Relaxed structures from a DFT study of these cases:
- tricarbonyl(trimethylenemethane)ruthenium adsorbed on a full inhibitor layer of butylphosphonic acid (bound by BuPO3H2 → PC4H10O3* + ½ H2; 5.4 per nm²) on bare Co(0001)
- the reaction Ru(tmm)(CO)3 → Ru(tmm)(CO)2* + CO* (Ru(tmm)(CO)3 = tricarbonyl(trimethylenemethane)ruthenium) at a full inhibitor layer of butylphosphonic acid (bound by BuPO3H2 → PC4H10O3* + ½ H2; 5.4 per nm²) on bare Co(0001)
- the reaction [C4H10O3P]* + Ru(tmm)(CO)3 → [C4H10O3P]Ru(tmm)(CO)2* + CO (Ru(tmm)(CO)3 = tricarbonyl(trimethylenemethane)ruthenium) at a full inhibitor layer of butylphosphonic acid (bound by BuPO3H2 → PC4H10O3* + ½ H2; 5.4 per nm²) on bare Co(0001)
- the reaction Ru(tmm)(CO)3 → C7H5O3Ru* + H* (by C-H scission; Ru(tmm)(CO)3 = tricarbonyl(trimethylenemethane)ruthenium) at a full inhibitor layer of butylphosphonic acid (bound by BuPO3H2 → PC4H10O3* + ½ H2; 5.4 per nm²) on bare Co(0001)
- tricarbonyl(trimethylenemethane)ruthenium adsorbed on a full inhibitor layer of butylphosphonic acid (bound by BuPO3H2 → PC4H10O3* + ½ H2; 5.4 per nm²), less one molecule per cell, on bare Co(0001)
- the reaction Ru(tmm)(CO)3 → C7H5O3Ru* + H* (by C-H scission; Ru(tmm)(CO)3 = tricarbonyl(trimethylenemethane)ruthenium) at a full inhibitor layer of butylphosphonic acid (bound by BuPO3H2 → PC4H10O3* + ½ H2; 5.4 per nm²), less one molecule per cell, on bare Co(0001)
- the reaction [C4H10O3P]* + Ru(tmm)(CO)3 → [C4H10O3P]Ru(tmm)(CO)2* + CO (Ru(tmm)(CO)3 = tricarbonyl(trimethylenemethane)ruthenium) at a full inhibitor layer of butylphosphonic acid (bound by BuPO3H2 → PC4H10O3* + ½ H2; 5.4 per nm²), less one molecule per cell, on bare Co(0001)
- the reaction Ru(tmm)(CO)3 → Ru(tmm)(CO)2* + CO* (Ru(tmm)(CO)3 = tricarbonyl(trimethylenemethane)ruthenium) at a full inhibitor layer of butylphosphonic acid (bound by BuPO3H2 → PC4H10O3* + ½ H2; 5.4 per nm²), less one molecule per cell, on bare Co(0001)

They can include metastable forms and reference structures, such as a clean host or a free molecule. Learned potentials proposed many of the starting structures, and made any amorphous part.

A slab (C35Co112H76O24P7Ru, net moment 201.5 μB), relaxed in r2SCAN+rVV10 with the first 56 atoms held:
255
Lattice="13.0347 0 0 -6.5174 11.2884 0 0 0 30" pbc="T T F"
Co 3.724 0.537 6
Co 10.242 0.537 6
Co -0.466 1.344 6
Co 6.052 1.344 6
Co 1.862 2.15 6
Co 8.38 2.15 6
Co 4.19 2.957 6
Co 10.707 2.957 6
Co 0 3.763 6
Co 6.517 3.763 6
Co 2.328 4.569 6
Co 8.845 4.569 6
Co -1.862 5.375 6
Co 4.655 5.375 6
Co 0.465 6.182 6
Co 6.983 6.182 6
Co -3.724 6.988 6
Co 2.793 6.988 6
Co -1.397 7.794 6
Co 5.121 7.794 6
Co 0.931 8.601 6
Co 7.448 8.601 6
Co -3.259 9.407 6
Co 3.259 9.407 6
Co -0.931 10.213 6
Co 5.586 10.213 6
Co -5.121 11.02 6
Co 1.397 11.02 6
Co 5.121 0.269 8.001
Co 11.638 0.269 8.001
Co 0.931 1.075 8.001
Co 7.448 1.075 8.001
Co 3.259 1.881 8.001
Co 9.776 1.881 8.001
Co -0.931 2.688 8.001
Co 5.586 2.688 8.001
Co 1.397 3.494 8.001
Co 7.914 3.494 8.001
Co 3.724 4.3 8.001
Co 10.242 4.3 8.001
Co -0.465 5.107 8.001
Co 6.052 5.107 8.001
Co 1.862 5.913 8.001
Co 8.38 5.913 8.001
Co -2.328 6.719 8.001
Co 4.19 6.719 8.001
Co 0 7.526 8.001
Co 6.517 7.526 8.001
Co -4.19 8.332 8.001
Co 2.328 8.332 8.001
Co -1.862 9.138 8.001
Co 4.655 9.138 8.001
Co 0.466 9.945 8.001
Co 6.983 9.945 8.001
Co -3.724 10.751 8.001
Co 2.793 10.751 8.001
Co 10.254 0.546 10.032
Co 3.722 0.553 10.034
Co -0.466 1.371 10.03
Co 6.055 1.375 10.046
Co -1.857 5.374 10.043
Co 0.472 6.21 10.031
Co 6.998 6.201 10.034
Co -3.712 7.015 10.026
Co 2.816 7.021 10.036
Co -3.251 9.408 10.033
Co -0.905 10.221 10.039
Co 5.599 10.225 10.043
Co -5.124 11.013 10.042
Co 1.896 2.167 10.059
Co 8.377 2.173 10.069
Co 4.205 2.966 10.137
Co 10.726 2.979 10.074
Co 0.026 3.755 10.071
Co 6.535 3.755 10.065
Co 2.35 4.555 10.061
Co 8.863 4.558 10.083
Co 4.629 5.372 10.06
Co -1.361 7.793 10.051
Co 5.141 7.812 10.078
Co 0.948 8.611 10.145
Co 7.441 8.614 10.075
Co 3.257 9.412 10.058
Co 1.38 11.021 10.082
Co 5.128 0.278 11.884
Co 11.655 0.307 11.946
Co 0.948 1.083 11.883
Co 9.781 1.887 11.934
Co -0.426 5.108 11.915
Co 6.072 5.1 11.886
Co 1.905 5.928 11.869
Co -2.314 6.729 11.91
Co 7.475 1.105 12.014
Co -0.922 2.648 12.042
Co 1.415 3.522 12.046
Co 10.3 4.336 12.048
Co 8.413 5.911 11.972
Co 4.252 6.749 11.994
Co -1.84 9.15 11.98
Co 4.629 9.175 11.985
Co 7.01 9.961 12.042
Co -3.721 10.763 12.002
Co 2.78 10.783 11.951
Co 3.241 1.852 12.053
Co 5.592 2.676 12.085
Co 7.928 3.534 12.073
Co 3.755 4.318 12.123
Co -0.023 7.499 12.103
Co 6.547 7.484 12.079
Co -4.188 8.32 12.111
Co 2.359 8.309 12.081
Co 0.417 9.932 12.106
C -3.276 9.32 13.306
C 8.05 7.351 13.403
O 8.709 0.67 13.585
O 5.312 10.413 13.553
O 5.244 6.625 13.808
O 5.678 2.029 13.982
O 1.172 3.8 14.029
O 10.275 4.77 14.017
O 3.243 1.362 14.083
O -0.786 2.249 14.107
O 8.036 3.573 14.112
O 3.933 4.52 14.147
O -0.033 7.078 14.075
O 2.357 7.937 14.121
O 0.445 10.273 14.232
O -3.094 9.488 14.496
O 7.978 7.098 14.565
H 5.505 7.958 14.635
H 10.938 2.392 14.731
H 6.809 4.216 14.71
H 1.656 5.012 14.713
H 2.727 9.175 14.714
P 1.661 11.057 14.731
P 9.346 3.89 14.845
P 4.905 5.471 14.809
O -5.605 10.293 14.828
H 2.03 1.522 14.936
P 4.561 1.491 14.868
P 0.345 2.879 14.928
P 1.242 7.194 14.891
H -0.873 10.87 14.877
P 5.922 10.123 14.95
O 10.071 2.562 15.245
O 2.808 10.104 15.167
O 6.19 4.749 15.314
O 1.79 5.807 15.334
O 5.51 8.678 15.331
O 4.999 0.102 15.444
H -2.895 6.761 15.535
O 1.257 1.783 15.557
H -1.51 7.927 15.812
H 10.97 0.436 15.902
H 7.17 1.537 15.922
H -0.98 4.525 15.979
H 3.592 3.226 16.135
H 8.355 5.534 16.146
H 3.748 7.101 16.087
C -2.455 7.531 16.147
C 7.873 0.748 16.197
C -0.24 3.806 16.346
C 4.467 6.324 16.333
H 0.346 8.843 16.325
Ru -4.309 9.709 16.336
C 5.257 11.105 16.296
H 8.827 1.242 16.386
C 4.29 2.425 16.384
C 8.993 4.692 16.405
C 1.009 7.993 16.49
H 12.581 0.484 16.597
H 5.246 2.906 16.616
H 0.63 4.396 16.646
H 5.402 6.846 16.558
H 9.947 5.106 16.745
H 1.977 8.421 16.766
H 7.948 7.203 16.879
H 7.455 3.398 17.201
C -3.144 8.161 17.202
H 3.918 9.664 17.172
H -0.02 10.73 17.223
H 2.841 1.14 17.332
H 11.377 2.479 17.308
H -1.733 9.788 17.321
H 3.089 5.071 17.415
H -0.459 6.66 17.364
C -4.564 7.96 17.445
C 0.909 11.26 17.435
C 8.367 3.895 17.541
C 4.763 10.277 17.488
C 3.792 1.613 17.582
C -0.741 3.018 17.555
C 4.048 5.567 17.577
C 0.498 7.116 17.633
C -2.676 9.423 17.707
H 1.659 10.504 17.684
H 4.491 0.801 17.793
H 0.008 2.271 17.84
H 4.78 4.79 17.809
H 1.197 6.293 17.806
H 5.54 9.58 17.813
C -5.083 10.465 17.752
H 9.058 3.111 17.866
H 10.077 0.553 18.333
H 6.491 1.661 18.368
H -1.704 4.725 18.446
H 7.282 5.541 18.378
H 3.278 7.357 18.483
H 8.099 8.104 18.456
C 7.203 0.877 18.64
H 2.889 3.263 18.62
C -0.989 3.946 18.739
C 8.032 4.816 18.713
H -0.248 8.831 18.677
H -2.908 9.721 18.725
O -5.502 10.893 18.749
C 4.357 11.161 18.656
C 3.62 2.476 18.826
C 3.943 6.53 18.757
H 11.717 0.504 18.943
H 8.135 1.392 18.888
H 4.925 6.988 18.931
C 0.33 7.935 18.909
H 4.565 2.992 19.032
H -0.058 4.471 18.974
H 8.923 5.403 18.971
H 1.314 8.29 19.239
H 3.062 9.697 19.599
H 6.601 3.545 19.741
H -1.352 6.859 19.744
H -0.764 10.91 19.655
H 10.602 2.7 19.775
C 6.697 0.132 19.866
H 2.197 1.273 19.938
H 2.464 5.413 19.885
C 3.899 10.351 19.859
C -1.496 3.225 19.979
C 7.519 4.098 19.953
C 3.445 5.874 20.036
C -0.354 7.19 20.045
C 3.189 1.703 20.065
H 4.71 9.717 20.226
H 0.896 10.664 20.193
H 3.879 0.884 20.281
H -0.773 2.481 20.324
H 8.252 3.383 20.333
H 4.127 5.088 20.369
H 0.212 6.308 20.351
H 6.526 0.817 20.699
H 3.578 10.994 20.681
H -1.675 3.925 20.798
H 7.301 4.807 20.754
H 3.349 6.601 20.845
H 3.166 2.356 20.94
H -0.466 7.832 20.921

A slab (C34Co112H76O23P7Ru, net moment 201.4 μB), relaxed in r2SCAN+rVV10 with the first 56 atoms held:
253
Lattice="13.0347 0 0 -6.5174 11.2884 0 0 0 30" pbc="T T F"
Co 3.724 0.537 6
Co 10.242 0.537 6
Co -0.466 1.344 6
Co 6.052 1.344 6
Co 1.862 2.15 6
Co 8.38 2.15 6
Co 4.19 2.957 6
Co 10.707 2.957 6
Co 0 3.763 6
Co 6.517 3.763 6
Co 2.328 4.569 6
Co 8.845 4.569 6
Co -1.862 5.375 6
Co 4.655 5.375 6
Co 0.465 6.182 6
Co 6.983 6.182 6
Co -3.724 6.988 6
Co 2.793 6.988 6
Co -1.397 7.794 6
Co 5.121 7.794 6
Co 0.931 8.601 6
Co 7.448 8.601 6
Co -3.259 9.407 6
Co 3.259 9.407 6
Co -0.931 10.213 6
Co 5.586 10.213 6
Co -5.121 11.02 6
Co 1.397 11.02 6
Co 5.121 0.269 8.001
Co 11.638 0.269 8.001
Co 0.931 1.075 8.001
Co 7.448 1.075 8.001
Co 3.259 1.881 8.001
Co 9.776 1.881 8.001
Co -0.931 2.688 8.001
Co 5.586 2.688 8.001
Co 1.397 3.494 8.001
Co 7.914 3.494 8.001
Co 3.724 4.3 8.001
Co 10.242 4.3 8.001
Co -0.465 5.107 8.001
Co 6.052 5.107 8.001
Co 1.862 5.913 8.001
Co 8.38 5.913 8.001
Co -2.328 6.719 8.001
Co 4.19 6.719 8.001
Co 0 7.526 8.001
Co 6.517 7.526 8.001
Co -4.19 8.332 8.001
Co 2.328 8.332 8.001
Co -1.862 9.138 8.001
Co 4.655 9.138 8.001
Co 0.466 9.945 8.001
Co 6.983 9.945 8.001
Co -3.724 10.751 8.001
Co 2.793 10.751 8.001
Co 3.741 0.566 10.019
Co -0.471 1.379 10.007
Co 0.471 6.184 10.036
Co 6.996 6.178 10.021
Co -3.707 6.994 9.997
Co 2.815 7.018 10.036
Co -1.384 7.793 10.021
Co 5.122 7.808 10.031
Co 7.456 8.629 10.048
Co -3.244 9.413 10.021
Co -0.908 10.23 10.032
Co -5.125 11.011 10.028
Co 10.243 0.532 10.059
Co 6.068 1.381 10.062
Co 1.898 2.173 10.056
Co 8.366 2.172 10.06
Co 4.223 2.969 10.14
Co 10.723 2.986 10.065
Co 0.03 3.774 10.095
Co 6.535 3.771 10.116
Co 8.87 4.544 10.101
Co 2.356 4.551 10.06
Co -1.846 5.36 10.095
Co 4.645 5.37 10.099
Co 0.946 8.616 10.084
Co 3.237 9.421 10.077
Co 5.627 10.227 10.073
Co 1.394 11.019 10.104
Co 5.144 0.287 11.901
Co 0.914 1.058 11.862
Co 9.774 1.935 11.896
Co 1.925 5.905 11.873
Co 8.404 5.935 11.916
Co -2.361 6.743 11.914
Co 6.558 7.556 11.903
Co 4.624 9.159 11.94
Co -3.718 10.794 11.928
Co 11.652 0.3 11.969
Co 7.501 1.098 12.022
Co 3.233 1.846 12.037
Co -0.937 2.663 12.012
Co 6.087 5.174 11.993
Co 4.261 6.762 12.023
Co -0.063 7.514 11.972
Co -4.182 8.311 12.002
Co -1.846 9.15 11.977
Co 5.59 2.682 12.132
Co 1.393 3.487 12.053
Co 7.915 3.539 12.133
Co 3.738 4.283 12.114
Co 10.285 4.345 12.14
Co -0.442 5.142 12.051
Co 2.292 8.254 12.053
Co 0.4 9.902 12.059
Co 7.032 9.932 12.094
Co 2.837 10.767 12.117
C -3.271 9.423 13.189
O 4.563 10.515 13.542
O 8.47 0.469 13.671
O 5.391 6.311 13.763
O -0.207 6.478 13.764
O 3.194 1.37 14.038
O 5.628 1.959 14.028
O -0.895 2.091 14.017
O 2.05 7.606 14.013
O 1.192 3.476 14.056
O 3.884 4.363 14.125
O 10.313 4.507 14.124
O 0.206 10.013 14.09
O 7.98 3.52 14.184
O 6.885 9.948 14.267
H 5.257 7.779 14.422
O -3.316 9.745 14.383
H -3.325 6.991 14.617
H 10.813 2.114 14.691
H 1.533 4.68 14.733
H 7.943 6.496 14.733
P 0.943 6.812 14.733
H 2.454 8.947 14.746
P 5.426 9.956 14.717
P 1.339 10.798 14.727
H 1.969 1.208 14.814
P 4.864 5.278 14.824
P 4.472 1.464 14.891
P 0.291 2.546 14.876
P 9.324 3.664 14.92
H 6.774 4.082 14.869
O 4.919 8.515 14.999
H -2.185 10.601 15.027
C 8.763 7.083 15.14
O 9.945 2.249 15.196
O 2.453 9.816 15.24
O 1.552 5.522 15.328
O 1.1 1.312 15.356
O 4.802 0.054 15.485
O 6.093 4.567 15.463
H 3.412 6.824 15.83
H -0.284 8.472 15.885
Ru -4.755 9.138 15.862
H 10.753 0.238 15.969
H 6.923 1.285 15.996
H -0.908 4.18 16.077
C 7.573 0.443 16.226
H 3.588 3.241 16.158
C 4.21 6.199 16.217
C 0.408 7.689 16.202
C 5.05 10.845 16.22
H 8.561 0.868 16.424
C 4.212 2.388 16.419
C -0.2 3.399 16.371
H 8.323 5.136 16.431
H 12.444 0.155 16.455
H 5.007 6.889 16.48
C 8.793 7.33 16.549
H -2.278 8.25 16.496
C 9.045 4.339 16.558
H 1.301 8.211 16.56
H 5.183 2.793 16.716
H 0.713 3.919 16.676
H 6.673 7.014 16.741
H 9.984 4.828 16.842
H -1.12 6.404 17.044
C -3.23 8.232 17.013
C 7.498 7.597 17.126
H 3.81 9.336 17.131
C -5.087 10.344 17.206
H -0.37 10.437 17.196
H 2.582 1.267 17.271
H 11.369 2.125 17.33
H 2.888 4.882 17.297
C -0.157 6.836 17.337
H 7.593 2.997 17.415
C 4.653 9.97 17.413
C 0.58 10.922 17.429
C 3.772 5.492 17.488
H 0.515 5.998 17.539
C 3.581 1.587 17.562
C -0.702 2.584 17.56
H 1.307 10.132 17.643
H 4.152 0.672 17.74
C 8.55 3.448 17.691
H 5.482 9.307 17.674
H 0.001 1.774 17.777
H 4.56 4.825 17.849
H 9.246 2.625 17.885
H -3.205 8.498 18.064
H 2.725 7.243 18.152
H 7.438 7.84 18.183
H 10.02 0.255 18.314
O -5.326 10.813 18.251
H 6.258 1.334 18.433
H -0.877 8.578 18.367
H -1.503 4.315 18.548
C 3.451 6.529 18.56
C -0.322 7.669 18.605
C 4.273 10.822 18.615
C 6.928 0.5 18.669
H 2.865 3.275 18.69
H 7.706 5.138 18.702
C -0.836 3.48 18.786
H 4.353 7.114 18.771
H 11.658 0.119 18.928
H 7.891 0.951 18.928
C 3.493 2.396 18.853
C 8.363 4.297 18.95
H 0.669 8.003 18.935
H 0.142 3.929 18.999
H 4.489 2.782 19.108
H 9.327 4.742 19.221
H -2.018 6.609 19.434
H 2.887 9.407 19.502
H -1.11 10.589 19.645
H 1.978 5.382 19.665
C -1.02 6.936 19.739
H 1.912 1.28 19.828
H 10.72 2.296 19.84
C 2.907 5.93 19.848
C 3.763 9.996 19.787
H 6.805 3.139 19.923
C -0.133 11.026 19.868
C 2.933 1.604 20.027
C -1.341 2.756 20.024
C 7.796 3.543 20.144
H -0.46 6.052 20.052
H 4.529 9.299 20.137
H 3.524 0.705 20.217
H 0.536 10.213 20.156
H -0.653 1.962 20.325
H 3.619 5.23 20.291
H 8.435 2.705 20.433
H 2.694 6.706 20.586
H -1.135 7.584 20.611
H 3.48 10.63 20.63
H 6.264 0.395 20.732
H 2.933 2.206 20.939
H -1.45 3.443 20.865
H 7.702 4.2 21.01
